Simulation summary

With DFT (r2SCAN), we obtain for hexagonal Ba2In6Ge3 (space group P-62m, hexagonal) a field gradient Vzz (Ba) of -2.80 ×10²¹ V/m², a field gradient's asymmetry (Ba) of 0.00, a quadrupole coupling size (Ba) of 16.0 MHz, a highest NQR line (Ba) of 8.00 MHz, a field gradient Vzz (Ge) of 7.30 ×10²¹ V/m² and a field gradient's asymmetry (Ge) of 0.80.

Calculations on monoclinic Zr2ON2 (space group Cc, monoclinic) with DFT (r2SCAN) yield a field gradient Vzz (O) of -2.10 ×10²¹ V/m², a field gradient's asymmetry (O) of 0.50, a quadrupole coupling size (O) of 1.30 MHz and a highest NQR line (O) of 0.374 MHz.